First-principles data

- reaction Mo((CH3)3CN)2Cl2* → Mo(CH3C(CH2)(CH3)N)((CH3)3CN)Cl2* + H* on Mo(110) precovered with 6.8 N per nm², surface cell area 1.75 nm²: optB88-vdW//rev-vdW-DF2 (remark: the same calculation in rev-vdW-DF2 missed its lab check on clean surfaces' barriers; the surface itself rearranges; the layer rearranges into a higher form than its reference, and a lower one may exist) reverse activation barrier from the separately adsorbed products 1.29 eV, energy of the transition state relative to the gas-phase reactant -2.28 eV
- fragmentation of adsorbed SiF4 into adsorbed SiF3 and one fluorine adatom on the Si-terminated (112) face of tetragonal MoSi2 with silicon predeposited at an areal density of 7.3 atoms/nm², surface cell area 1.24 nm²: RPBE//rev-vdW-DF2 (remark: the surface itself rearranges; the layer rearranges into a lower form than its reference; the search may have missed a lower arrangement of the layer) reverse activation barrier from the separately adsorbed products 1.46 eV